First-principles data

formula  symmetry  case  functional  remark  result
gaseous SnH(vinyl)  -  name: hydrido(vinyl)tin  ωB97M-V//ωB97X-D3(BJ)  not checked against measurements  vertical ionization energy 8.44 eV; AIE (cation rearranges) 6.59 eV; vertical electron affinity 0.96 eV; adiabatic electron affinity (EA_a) 1.06 eV; vertical detachment energy of the anion 1.05 eV
HZO  Pc, monoclinic  O$_\text{i}$-O$_\text{i}$, an ordered alloy, in its lowest form at each charge  DD-r2SCAN  not checked against measurements  lowest eigenvalue of the elastic dipole tensor in charge state 0 (positive for lattice expansion) 11.5 eV; P$_2$ (q = 0), elastic dipole tensor eigenvalue with P$_1$ ≤ P$_2$ ≤ P$_3$ (positive for expansion) 12.0 eV; largest eigenvalue of the defect force-dipole tensor at charge 0 (positive when the defect expands the lattice) 26.5 eV